* Na4PdPtSe4 in Cm, no. 8: HSE06 (remark: doubtful: it includes the strain energy of another functional's geometry) energy of mixing from Na2PtSe2 and Na2PdSe2 in the Cmc21 structure 0.074 meV/atom